Simulation summary

NbMoS₄ (#187), -0.5% strain applied along the [112̄0] axis | PBE+D3(BJ) | mean density of states in a window of roughly ±0.2 eV centred on E_F: 0.426 states/eV per atom | strain energy E_s: 0.322 meV/atom | uniaxial stress (tension positive): -0.949 GPa
Ni2Al (P-3m1), +4.5% uniaxial strain along [11-20], other dimensions held | PBEsol | mean density of states in a window of roughly ±0.2 eV centred on E_F: 0.618 states/eV per atom | strain energy E_s: 21.22 meV/atom | uniaxial stress (tension positive): 12.98 GPa